Simulation summary

Task: estimate the HSE06-D3(BJ)//r2SCAN+rVV10 result for the reaction La* + 3 F* + CH3OH(g) → La vacancy + LaF2(OCH3)(g) + HF(g) at a top La atom (originally bonded to 9 F) on (0001) LaF3 surface (1.33 nm² supercell) (remark: r2SCAN+rVV10 missed its lab check on which materials etch).
Answer: overall reaction energy per atom removed 6.47 eV

Q: What does HSE06-D3(BJ)//r2SCAN+rVV10 give for the reaction In* + 3 F* + 3 C2H6(g) → In vacancy + In(C2H5)3(g) + 3 HF(g) at a top In atom (originally bonded to 3 O and 3 F) on F-covered bixbyite In2O3(111) with 3.4 F atoms per nm² (1.78 nm² supercell) (remark: r2SCAN+rVV10 missed its lab check on which materials etch)?
A: The overall reaction energy per atom removed is 8.71 eV.

Task: estimate the ωB97M-V//r2SCAN+rVV10 result for the reaction Ga* + 3 HCOOH(g) → Ga vacancy holding 3 H + Ga(HCOO)3(g) at a top Ga atom (originally bonded to 3 O) on clean β-Ga2O3(010) (1.37 nm² supercell) (remark: r2SCAN+rVV10 missed its lab check on which materials etch; the surface is metastable, as it has a lower form).
Answer: overall reaction energy per atom removed -3.35 eV

Task: estimate the RPBE//r2SCAN+rVV10 result for the reaction Hf* + 4 F* + HBr(g) → Hf vacancy + HfF3Br(g) + HF(g) at a top Hf atom (originally bonded to 6 F) on (100) HfF4 surface (1.52 nm² supercell) (remark: r2SCAN+rVV10 missed its lab check on which materials etch).
Answer: overall reaction energy per atom removed 1.02 eV